Simulation summary

- V4MoIr5(1 0 1) [P4/mmm], 5.4 Å film: r²SCAN work function 4.51 eV
- ScAsTe(0 1 0) [Pnma], 9.7 Å film: HSE06 work function 4.76 eV